Computed values

Crystal  Space group  Functional  States at the Fermi level [per eV per atom]
Cs₂PaPuS₄  P2/m  r²SCAN+rVV10  0.51
Y₃Au₂Zn₃  Cmcm  r2SCAN meta-GGA  0.75
Ta5Ru6Rh  Immm  r2SCAN meta-GGA  0.51
AgMgMnCl₆  P-31c  r²SCAN+U  0.24
Rh2Sn5  C2/c  r2SCAN meta-GGA  0.41
Ni₂Rh₄Zn  C2/m  r2SCAN meta-GGA  0.97
Sc₅Pd₄Ag  P4/mmm  r2SCAN meta-GGA  0.67
CeCoSnH₂  P6₃/mmc  r2SCAN meta-GGA  0.74
In₄Ga₂Bi₃  P-1  r²SCAN+rVV10  0.36
YZrAs  I4/mmm  r2SCAN meta-GGA  0.80
Co₄Al₃Si  P4/mmm  r2SCAN meta-GGA  0.29
LaPd₉Au₃  C2/m  r2SCAN meta-GGA  0.83
CaCuGa₂  Cmcm  r2SCAN meta-GGA  0.28
La₂Al₂Ge₂C  C2/m  r2SCAN meta-GGA  0.10
Hf₂IrAu₃  P4mm  r2SCAN meta-GGA  0.43
MgIrPt₂  Cmmm  r2SCAN meta-GGA  0.67